First-principles data

With r2SCAN+rVV10, we obtain for tetragonal rubidium magnesium antimonide (RbMg4Sb3) (space group No. 123) (at 300 K) a median heat-carrier MFP of 9.8 nm, a median v_g (heat carriers) of 1.7 km s⁻¹ and a thermal-conductivity-weighted median phonon lifetime of 6.8 ps.

With r2SCAN+rVV10, we obtain for orthorhombic SeO2 (space group No. 19) (at 300 K) a median heat-carrier MFP of 11 nm, a median v_g (heat carriers) of 2.3 km s⁻¹ and a thermal-conductivity-weighted median phonon lifetime of 4.6 ps.

With r2SCAN meta-GGA, we obtain for defect chalcopyrite HgGa2S4 (at 300 K) a median heat-carrier MFP of 92 nm, a median v_g (heat carriers) of 2.0 km s⁻¹ and a thermal-conductivity-weighted median phonon lifetime of 51 ps.

With r2SCAN meta-GGA, we obtain for monoclinic calcium hafnium zirconium nitride (Ca3Hf2ZrN6) (space group No. 12) (at 300 K) a median heat-carrier MFP of 44 nm, a median v_g (heat carriers) of 3.7 km s⁻¹ and a thermal-conductivity-weighted median phonon lifetime of 11 ps.

With r2SCAN meta-GGA, we obtain for Sc3Al5O12 (space group Ia-3d) (at 600 K) a median heat-carrier MFP of 17 nm, a median v_g (heat carriers) of 4.9 km s⁻¹ and a thermal-conductivity-weighted median phonon lifetime of 3.1 ps.

With r2SCAN meta-GGA, we obtain for orthorhombic strontium copper oxide (Sr2Cu3O5) (space group No. 65) (at 600 K) a median heat-carrier MFP of 8.7 nm, a median v_g (heat carriers) of 3.2 km s⁻¹ and a thermal-conductivity-weighted median phonon lifetime of 2.6 ps.

With r2SCAN+U, we obtain for orthorhombic potassium barium manganese oxide (KBaMnO4) (space group No. 62) (at 300 K) a median heat-carrier MFP of 3.6 nm, a median v_g (heat carriers) of 2.1 km s⁻¹ and a thermal-conductivity-weighted median phonon lifetime of 1.9 ps.

Calculations on cubic bismuth manganese sulfide (Bi2MnS4) (space group No. 227) (at 300 K) with r2SCAN+rVV10 yield a median heat-carrier MFP of 33 nm, a median v_g (heat carriers) of 1.7 km s⁻¹ and a thermal-conductivity-weighted median phonon lifetime of 20 ps.

With r2SCAN meta-GGA, we obtain for orthorhombic ZnGaON (space group No. 26) (at 300 K) a median heat-carrier MFP of 220 nm, a median v_g (heat carriers) of 3.1 km s⁻¹ and a thermal-conductivity-weighted median phonon lifetime of 64 ps.

With r2SCAN meta-GGA, we obtain for Ca4RhO6 (space group R-3c) (at 600 K) a median heat-carrier MFP of 6.6 nm, a median v_g (heat carriers) of 3.4 km s⁻¹ and a thermal-conductivity-weighted median phonon lifetime of 1.7 ps.

Calculations on tetragonal barium lanthanum chromium oxide (BaLa2Cr2O7) (space group No. 139) (at 600 K) with r2SCAN+U yield a median heat-carrier MFP of 25 nm, a median v_g (heat carriers) of 3.5 km s⁻¹ and a thermal-conductivity-weighted median phonon lifetime of 7.2 ps.

With r2SCAN+U, we obtain for BiCrGeO6 (space group P42nm) (at 300 K) a median heat-carrier MFP of 92 nm, a median v_g (heat carriers) of 3.5 km s⁻¹ and a thermal-conductivity-weighted median phonon lifetime of 22 ps.